Computed values

At the r2SCAN level, MgTaN$_{2}$ in P6$_{3}$/mmc (remark: the magnetic order is undecided) shows a net moment of 0.18 μB/atom. According to r²SCAN+rVV10, Ba$_{3}$Si$_{4}$H$_{2}$ in R-3m has a net moment of 0.00 μB/atom.